{"formula": "monoclinic P21/c Hf0.75Zr0.25O2 with 6.25% cation-site Sr doping and 3.12% of O sites vacant for charge compensation", "case": "fully relaxed Hf23Zr7Sr2O62 supercell, one special quasi-random structure", "xc": "r2SCAN+rVV10", "mean Born dynamical charge of Sr [e]": 2.66, "mean Born dynamical charge of Hf [e]": 5.10, "mean Born dynamical charge of Zr [e]": 5.16, "mean Born dynamical charge of O [e]": -2.56}
{"formula": "polar orthorhombic (Pca21) ZrO2 with Sr on 6.25% of the cation sites and compensating vacancies on 3.12% of the O sites", "case": "(001) film at -2% biaxial strain, one quasi-random Zr30Sr2O62 cell", "xc": "r2SCAN+rVV10", "mean Born dynamical charge of Sr [e]": 2.66, "mean Born dynamical charge of Zr [e]": 5.32, "mean Born dynamical charge of O [e]": -2.66}
{"formula": "polar orthorhombic (Pca21) HfO2 with Sr on 6.25% of the cation sites and compensating vacancies on 3.12% of the O sites, with the dopants filling adjacent cation planes in turn, normal to the polar phase's b axis", "case": "stress-free, Hf30Sr2O62 cell", "xc": "r2SCAN+rVV10", "mean Born dynamical charge of Sr [e]": 2.62, "mean Born dynamical charge of Hf [e]": 5.13, "mean Born dynamical charge of O [e]": -2.57}
{"formula": "Hf0.5Zr0.5O2:Sr (Pca2₁, 3.12% cation-site substitution, 1.56% of O sites vacant for charge balance)", "case": "fully relaxed Zr16Hf15SrO63 supercell, one special quasi-random structure", "xc": "r2SCAN+rVV10", "mean Born dynamical charge of Sr [e]": 2.65, "mean Born dynamical charge of Hf [e]": 5.23, "mean Born dynamical charge of Zr [e]": 5.30, "mean Born dynamical charge of O [e]": -2.63}
{"formula": "tetragonal (P42/nmc) Hf0.5Zr0.5O2 with Sr on 6.25% of the cation sites and compensating vacancies on 3.12% of the O sites", "case": "clamped to the polar phase's (001) plane at 0% biaxial strain, in its own lowest orientation, one quasi-random Hf15Zr15Sr2O62 cell", "xc": "r2SCAN+rVV10", "remark": "the tetragonal cell is distorted, and is tetragonal only on average", "mean Born dynamical charge of Sr [e]": 2.60, "mean Born dynamical charge of Hf [e]": 5.21, "mean Born dynamical charge of Zr [e]": 5.31, "mean Born dynamical charge of O [e]": -2.63}
{"formula": "tetragonal (P42/nmc) Hf0.5Zr0.5O2 with Sr on 3.12% of the cation sites and compensating vacancies on 1.56% of the O sites", "case": "clamped to the polar phase's (001) plane at 0% biaxial strain, in its own lowest orientation, one quasi-random Zr16Hf15SrO63 cell", "xc": "r2SCAN+rVV10", "remark": "the tetragonal cell is distorted, and is tetragonal only on average", "mean Born dynamical charge of Sr [e]": 2.60, "mean Born dynamical charge of Hf [e]": 5.23, "mean Born dynamical charge of Zr [e]": 5.35, "mean Born dynamical charge of O [e]": -2.65}
{"formula": "ZrO2:Sr (Pca2₁, 3.12% cation-site substitution, 1.56% of O sites vacant for charge balance)", "case": "(111) film, +3% epitaxial strain, one Zr31SrO63 SQS supercell", "xc": "r2SCAN+rVV10", "mean Born dynamical charge of Sr [e]": 2.62, "mean Born dynamical charge of Zr [e]": 5.34, "mean Born dynamical charge of O [e]": -2.67}